DFT results

the gas-phase reaction Bi(OiPr)3 + H2O → Bi(OH)(OiPr)2 + iPrOH by transition-state theory on ωB97M-V//PBE0-D3(BJ) (remark: not checked against measurements; the barrier from the reactants' complex may be much higher) → log10 of the rate per molecule in s⁻¹ under 100 Pa of the co-reactant (200 °C) 0.1, log10 of the rate per molecule in s⁻¹ under 100 Pa of the co-reactant (300 °C) 0.5, log10 of the rate per molecule in s⁻¹ under 100 Pa of the co-reactant (400 °C) 0.8
gas-phase ligand exchange SiH(N(CH3)2)3 + AlH3 → SiH2(N(CH3)2)2 + AlH2(N(CH3)2) by ωB97M-V//ωB97X-D3(BJ) (remark: not checked against measurements; the saddle lies below the separated products) → activation enthalpy at 298 K (from separated reactants, singlet path) -56.5 kJ/mol
indium zinc oxide (amorphous, 1 In per 1 Zn), O atom (bonded to 1 In and 3 Zn at 1.93 to 2.18 Å) (the higher in coupling of 2 such), defect-free, melt-quenched sample 2 by HSE06 on r²SCAN geometries (remark: such values missed their lab check; a learned potential made the glass; the sign means little, as η is near 1) → quadrupole coupling C_Q of ¹⁷O -2.07 MHz
diamond cubic Si (Fd-3m), N on Si's site next to Sn on Si's site, in its lowest form at each charge by HSE06 → change in formation energy at a hydrostatic volume change of -1.5% (charge +1, Fermi level at the valence band top) -129 meV, change in formation energy at a hydrostatic volume change of +1.5% (charge +1, Fermi level at the valence band top) 122 meV, change in formation energy at -2% biaxial strain in the (001) plane in the most favourable orientation (charge +1, Fermi level at the valence band top) -138 meV, change in formation energy at +2% biaxial strain in the (001) plane in the most favourable orientation (charge +1, Fermi level at the valence band top) 357 meV, change in formation energy at -1% strain under uniaxial stress along [110] in the most favourable orientation (charge +1, Fermi level at the valence band top) 14 meV, change in formation energy at +1% strain under uniaxial stress along [110] in the most favourable orientation (charge +1, Fermi level at the valence band top) 77 meV
reaction Ni(CH2CHCH2)(Cp)* → Ni(cyclo[CCHCHCHCH])(CH2CHCH2)* + H* on Al/Ni-terminated NiAl(110) precovered with 12.8 Al per nm², cell cross-section 0.94 nm^2 by optB88-vdW//rev-vdW-DF2 (remark: the same calculation in rev-vdW-DF2 missed its lab check on clean surfaces' barriers) → activation barrier from the adsorbed reactant 1.14 eV, energy of the transition state relative to the gas-phase reactant 0.27 eV
OH-terminated amorphous HfO$_2$ (6.7 OH nm⁻²), C atom (bonded to H, C and N; one of 2 alike) of intact adsorbed 1,3-dimethylimidazol-2-ylidene, θ = 0.84 nm⁻² by r²SCAN on r²SCAN+rVV10 geometries (remark: one small patch, and a learned potential made the glass) → Bader charge of C (ground state) 0.36 e, Bader charge of C (with the core hole, counting its charge) -0.79 e, adsorbate's gain of Bader electrons with the core hole (which overstates the charge transfer) 0.12
IrSi (iridium monosilicide) (Pnma), site-exchange disorder, degree of long-range order η = 0.90, 1 for perfect order, 0 for a random alloy, no lattice vibrations, isotropic average by LDA + Kubo-Greenwood on PBEsol geometries (remark: not checked against measurements; part may come from the host's own distortion; a cell changed shape, which a film might not allow) → residual resistivity 231 μΩ cm
wurtzite aluminium nitride, S$_{N}$, most stable configuration of each charge state by DD-r²SCAN (remark: not checked against measurements) → lowest principal value of the elastic dipole (positive if it expands the crystal) (charge +1, Fermi level at the valence band top) 13.7 eV, middle principal value of the elastic dipole (positive if it expands the crystal) (charge +1, Fermi level at the valence band top) 13.7 eV, highest principal value of the elastic dipole (positive if it expands the crystal) (charge +1, Fermi level at the valence band top) 21.7 eV
carbon-doped oxide (SiCOH) with one CH3 per Si (amorphous Si$_{22}$C$_{22}$O$_{33}$H$_{66}$ model), one N2 molecule, at the migration bottleneck of one glass model, centred 1.94 Å from the nearest atom before gas insertion, tightest contact 2.44 Å from guest N to host H by r²SCAN on r²SCAN+rVV10 geometries (remark: not checked against measurements; the glass is a bond-switching model; what the saddle joins is unconfirmed; a lower path may be missing; the top is approximate, as no saddle converged) → barrier to permeation (highest point of the easiest path through the glass, relative to the free gas) 0.42 eV, barrier to diffusion (highest point of the easiest path through the glass, relative to the lowest site) 0.43 eV
the gas-phase dissociative ionization e⁻ + Ru(CO)3(OH2) → Ru(CO)3⁺ + H2O + 2 e⁻ by PBE0-D3(BJ)//ωB97X-D3(BJ) (remark: not checked against measurements) → thermochemical threshold energy at 0 K 8.40 eV
indium zinc oxide (amorphous, 1 In per 5 Zn), O atom (bonded to 1 In and 3 Zn at 1.97 to 2.17 Å), defect-free, melt-quenched sample 2 by r2SCAN (remark: such values missed their lab check; a learned potential made the glass; the sign means little, as η is near 1) → quadrupole coupling C_Q of ¹⁷O -3.65 MHz, field-gradient asymmetry η 0.92
CaPb3 (Pm-3m), r2SCAN structure by PBEsol + Boltzmann transport with a constant relaxation time (remark: the same calculation in r2SCAN missed its lab check on Hall coefficients for a constant mean free path; the lattice has imaginary phonons at 295 K in one or more functionals) → ordinary weak-field Hall coefficient at 295 K (negative if electron-like) -7.38 ×10⁻¹⁰ m³/C